Computed values

| Compound | Space group | Method | Result |
|---|---|---|---|
| Zr6CoSi2 | P-62m | r²SCAN | D(EF) 1.18 per eV per atom |
| TiNb2In | P4/mmm, no. 123 | r²SCAN | main component Vzz of the EFG tensor at Ti -5.23 ×10²¹ V/m²; EFG asymmetry (Ti) 0.00; abs(CQ) for Ti 31.3 MHz; highest Ti NQR frequency 6.70 MHz; main component Vzz of the EFG tensor at Nb 3.25 ×10²¹ V/m²; EFG asymmetry (Nb) 0.51 |
| C17H17N3OS | P-1, no. 2 | r²SCAN+rVV10 | V/N 9.3 A^3/atom |
| Ba2AgGe2Si | Fmmm, no. 69 | r²SCAN | real part of the dielectric constant at a wavelength of 633 nm 8.2; imaginary part of the relative permittivity at 633 nm 15 |